Simulation summary

r2SCAN predicts that diffusion of S in the plane of the coincidence interface of Ir(111) with Si-terminated 3C-SiC(111) (coincidence-site match of 4:3 surface cells, θ = 30°, SiC strain 1.9%, 1.9%) (remark: this method missed its lab check; an idealized interface) has an E_m of the S–vacancy complex on Ir sites, ∥ [-101] of 2.11 eV, an E_m of the S–vacancy complex on Ir sites, ∥ [1-21] of 2.11 eV, an E_m(S_i) along [-101], interstitial or interstitialcy of 1.53 eV and an E_m(S_i) along [1-21], interstitial or interstitialcy of 1.53 eV.